* bare Rh(111), surface Rh atom (bonded to 9 Rh, and to W of the adsorbate; level with the adsorbate-free surface's top heavy atom) beside intact adsorbed WOCl4, coverage 1.01 per nm²: r²SCAN ΔSCF on r²SCAN+rVV10 geometries (remark: its lab check passed, but had no case like this; partly dissociated, with a bond stretched by over 18%; at best metastable, as a reacted form is lower) core-level Rh 3d5/2 binding energy (from the Fermi level, calibrated to one measured line) 307.12 eV, core-level Rh 3d5/2 binding-energy shift (relative to the substrate's own line) -0.10 eV, initial-state part of the Rh 3d5/2 shift (relative to the substrate's own line) -0.36 eV, final-state (screening) part of the Rh 3d5/2 shift (relative to the substrate's own line) 0.26 eV